Computed values

At the GGA-PBEsol level, the (11-20) surface of MgS2 (space group R-3m) (3.9 Å film) shows an ionization potential of 5.6 eV.

According to GGA-PBE, the rhombohedral MgZnS2(11-20) surface (space group R3m) (5.8 Å thin film) has an ionization potential of 6.1 eV.

At the LDA level, a (010) slab of orthorhombic AgCuS (silver copper sulfide) (space group Cmcm) (10.1 Å thin film) shows an ionization potential of 5.0 eV.

According to HSE, a freestanding sheet of rhombohedral PbZnSeTe (space group R3m) (4 monolayers) (remark: doubtful) has an ionization potential of 5.1 eV.

According to PBE0@PBE, the orthorhombic Cs2Pt3S2Se2(110) surface (space group Fmm2) (5.6 Å thin film) (remark: doubtful: the step to a band edge, which was taken from another method's bands, may not hold here) has an ionization potential of 4.5 eV.

According to GGA-PBEsol, the orthorhombic MgZn2O3(010) surface (space group Imm2) (19.4 Å thin film) has an ionization potential of 6.2 eV.

At the GGA-PBEsol level, the zinc-blende gallium nitride(110) surface (space group F-43m) (11.1 Å thin film) shows an ionization potential of 5.8 eV. As measured, GaN (P63mc) has an ionisation energy of 7.5 eV (p-type; sum of electron affinity and band gap).

At the GGA-PBE level, a (11-20)-oriented film of GaAlSbBi (film thickness ~9 Å, plane indexed on the ordered lattice, As replacing the outermost Bi atoms) shows an ionization potential of 4.7 eV.